The neutral H(i) defect in TaMoRh3Co3 (P-6m2) (24 atoms/cell) was studied in DFT (LDA) (remark: doubtful: the result may have an error that comes from the set-up or the analysis), where its density of states within about 0.4 eV of the Fermi level equals 0.836 states/eV per atom.